Simulation summary

formula & space group & functional & result \\
\hline
Rb2Cs2P2O7 & C2/m, monoclinic & r²SCAN & volume per atom 19.0 Å³ per atom \\
KFeSe2O8 & C2/m, monoclinic & r2SCAN+U & oxygen 2p occupation number per atom 4.9; centroid of the occupied O 2p PDOS (E_VBM = 0) -2.23 eV \\
AlVO3 & P21/m & r2SCAN+U & net spin moment 0.00 Bohr magnetons per atom \\
Pt5SiBi & P4/mmm, tetragonal & r²SCAN & real permittivity ε′ at 633 nm 2.6; ε″(633 nm) 34 \\
yttrium magnesium vanadium oxide (Y2MgVO6) & P2_1/c, monoclinic & r2SCAN+U & elastic stiffness C11 305 GPa; elastic stiffness C12 134 GPa; elastic stiffness C13 104 GPa; elastic stiffness C22 310 GPa; elastic stiffness C23 124 GPa; elastic stiffness C33 288 GPa \\
BaPdSn2 & R-3m & r²SCAN & EFG tensor eigenvalue Vzz for Ba 0.77 ×10²¹ V/m²; barium electric field gradient (EFG) asymmetry parameter 0.00; magnitude of e²qQ/h at the Ba site 4.38 MHz; highest pure quadrupole resonance frequency of barium 2.19 MHz; EFG tensor eigenvalue Vzz for Pd 2.77 ×10²¹ V/m²; palladium electric field gradient (EFG) asymmetry parameter 0.00 \\
rubidium strontium scandium chloride (RbSrScCl6) & P-31c, trigonal & r2SCAN+rVV10 shifted to the HSE06 gap & photon energy hν at the 1 per micron onset of direct absorption 5.90 eV; theoretical E_onset − Eg 0.00 eV; photon energy hν at the 10 per micron onset of direct absorption 5.91 eV; α_dir(589 nm) 0.00 per μm; ideal solar conversion efficiency of a 0.5 micron thick PV cell without phonon-assisted absorption 0.0 % \\
MnCuAuZn & F-43m & r²SCAN & average volume of manganese atoms by Bader partitioning 11.9 Å3; average volume of copper atoms by Bader partitioning 12.6 Å3; average volume of gold atoms by Bader partitioning 20.4 Å3; average volume of zinc atoms by Bader partitioning 12.3 Å3 \\
intermetallic LaScIr & P4/nmm, tetragonal & r²SCAN & interband ε2 at 0.5 eV 51; interband ε2 at 0.75 eV 30; interband ε2 at 1 eV 18; interband ε2 at 1.25 eV 17; interband ε2 at 1.5 eV 15; interband ε2 at 2 eV 14 \\
yttrium osmium oxide (Y3OsO7) & C222_1, orthorhombic & r²SCAN & E_f -3.06 eV atom⁻¹ \\
intermetallic Sr2In3 & Cmce, orthorhombic & r²SCAN & N(EF) 0.50 per eV per atom \\
potassium silver manganese chloride (K3Ag2MnCl9) & P-3m1, trigonal & r2SCAN+U+rVV10 & E_f -1.46 eV atom⁻¹ \\